First-principles data

PET-OMat-S (machine-learned potential) predicts that the (100) surface plane of calcium rhodium antimonide Ca₂Rh₂Sb (C2/c, #15) (14.4-Å-thick slab) has a surface energy per unit area of 1.0 J/m². GAM gives the (110) surface of V8Co (I4/mmm) (6.2 Å film) (remark: doubtful: it includes the strain energy of another functional's geometry) a surface energy per unit area of 3.3 J/m².